A free-standing 2D crystal of TiZr$_{2}$S$_{4}$Se$_{2}$ was studied in r2SCAN, where its CBM depth below vacuum equals 5.47 eV.